First-principles data

Fr4ZrSe4 (space group #121); DFT-HSE06; theoretical least direct gap 3.24 eV; theoretical band gap with spin-orbit coupling 3.10 eV; theoretical least direct gap with spin-orbit coupling 3.22 eV
Sr2GaSbSe5 (space group #36); DFT-HSE06; theoretical least direct gap 1.81 eV; theoretical band gap with spin-orbit coupling 1.31 eV; theoretical least direct gap with spin-orbit coupling 1.77 eV
NaMgAsO4 (space group #82); DFT-HSE06; theoretical least direct gap 6.05 eV; theoretical band gap with spin-orbit coupling 5.84 eV
AgBiPdF6 (space group #102); DFT-HSE06; theoretical least direct gap 3.08 eV
C12H13N3O3 (space group P-1); DFT-HSE06; theoretical least direct gap 2.35 eV; theoretical band gap with spin-orbit coupling 2.30 eV
Ba2(H2PO3)2(C2O4) (space group #15); r2SCAN+rVV10; theoretical least direct gap 4.16 eV
Ba5Y8Mn4O21 (space group #87); DFT-HSE06; theoretical least direct gap 3.32 eV
BaPd(NO2)4·H2O (space group #14); DFT-HSE06; theoretical least direct gap 3.87 eV; theoretical band gap with spin-orbit coupling 3.84 eV